ML GaTe contacted by Au(111) / r²SCAN+rVV10 with HSE06 band edges (remark: this method failed a lab check: a barrier's change between two contacts, against spectra) / Schottky barrier height for electrons 0.644 eV / Schottky barrier height for holes 1.48 eV
P4/nmm HfSiS(001) on Fm-3m CsH(100) / r²SCAN+rVV10 with HSE06 band edges (remark: this method failed a lab check: a barrier's change between two metals on one substrate) / Schottky barrier height for electrons 2.78 eV / Schottky barrier height for holes 0.444 eV
Pt(001) on BeO(11−20) / r²SCAN+rVV10 with HSE06 band edges / Schottky barrier height for electrons 5.84 eV
AlN(10-10) contacted by LiGa(100) / r²SCAN+rVV10 with HSE06 band edges (remark: this method failed a lab check: a barrier's change between two metals on one substrate) / Schottky barrier height for electrons 2.72 eV / Schottky barrier height for holes 2.92 eV